We ran rev-vdW-DF2 on the band of the N-C stretch of CH2 bonded to C and N (mixed with the N-C stretch of CH3 bonded to N; 2 modes per cell) at the reacting site after the step N-H* + Hf(NEtMe)4 → N-Hf(NEtMe)3* + HNEtMe on AlN(101̄0) with all Al on-top sites singly occupied by NH₂ and all N on-top sites by H (0.9 nm² supercell) (remark: the product may have lower forms) and found that its ω_harm (intensity-weighted mean) is 1129 cm^-1.

We ran r2SCAN on an added Rh atom in a-Sc₂O₃ (q = +2, average of the lowest-energy sites of the cells) (remark: a learned potential made the glass) and found that its net atomic charge of Rh from Bader analysis is 0.84 e and its M_tot is 1 μ_B.

When MoF₆ on unpassivated, bare Al(111) (associative (non-dissociative) adsorption at 0.91 nm⁻²) is calculated with r2SCAN+rVV10 (remark: at best metastable, as a reacted form is lower in r2SCAN+rVV10), the adsorbate-induced work-function shift, Δφ is 1.36 eV and the absolute value of the Hirshfeld magnetic moment on the adsorbate is 1.97 μ_B.

We ran HSE06 on a complex of a N-on-O antisite defect and a B-on-Si substitution in sinoite (Si₂N₂O) (charge -1, spin 1/2, about C1 symmetry, nucleus: N with 1 B at 1.51 Å and 1 Si at 1.69 Å, part of the defect and with the most spin) and found that its isotropic ¹⁴N hfcc is 28.4 MHz, its dipolar hyperfine coupling T of ¹⁴N (A∥ = A_iso + 2T) is 38.7 MHz, its ¹⁴N nuclear quadrupole coupling constant is 5.30 MHz, its asymmetry parameter of the electric-field-gradient (EFG) tensor is 0.68, its net unpaired spin inside the atomic Voronoi polyhedron is 0.834 electrons and its PAW-sphere s spin population of the atom is 0.021 electrons.

We ran harmonic transition-state theory on RPBE//rev-vdW-DF2 on the reaction ScCp3* → Sc(cyclo[CCHCHCHCH])Cp2* + H* on Al/Sc-terminated Al3Sc(111) precovered with 6.9 CH3 per nm² (2.03 nm² cell) (remark: the surface itself rearranges; the layer rearranges into a higher form than its reference, and a lower one may exist; may be too fast, as any rise to the separated fragments isn't counted) and found that its base-10 logarithm of the reaction probability per incident gas molecule at 300 °C, if not blocked by the layer is -28.4.

We ran r2SCAN on an In atom (bonded to 5 O at 2.09 to 2.22 Å) in non-crystalline In-Zn oxide of metal composition In:Zn = 5:1 (sample 3, generated by quenching, no defect introduced) (remark: such values missed their lab check, which had only other elements; a learned potential made the glass) and found that its nuclear quadrupole interaction constant C_Q(¹¹⁵In) is 249 MHz and its EFG tensor asymmetry is 0.71.

When a complex of an Y-on-Zr substitution and a Ta-on-Zr substitution in monoclinic ZrO₂ in P2₁/c (charge -1, spin 1/2, about C1 symmetry, nucleus: Y with 7 O at 2.18 to 2.37 Å, part of the defect, 3.34 Å from the atom with the most spin) is calculated with HSE06 (remark: hardly checked against measurements for such a metal; the isotropic part lacks core polarization), the ⁸⁹Y Fermi contact coupling a_iso is -1.18 MHz and the anisotropic ⁸⁹Y hyperfine parameter b (A∥ = a + 2b) is -0.16 MHz.

We ran r2SCAN ΔSCF on an O atom (neighbours Ga at 1.83 Å (which has 4 O), Ga at 1.90 Å (3 O), Zn at 2.09 Å (4 O); 2.79 Å from the defect) at interstitial H (charge -1; as H on metal; nearest metals Ga at 1.6 Å, Ga at 2.7 Å, Zn at 3.0 Å, Zn at 3.0 Å and Ga at 3.1 Å) in non-crystalline Ga-Zn oxide of metal composition Ga:Zn = 2:1 (remark: not checked against measurements; a learned potential made the glass; usually not the lowest form at this charge; without the cell's charged background, about 0.2 eV higher per unit of positive charge) and found that its oxygen 1s core-level binding energy minus its mean value in the film without defects is 0.00 eV.